Within DFT-r2SCAN, a (110)-oriented IrSc3C4 surface in C2/m is found to have a surface energy of 1.60 J/m2.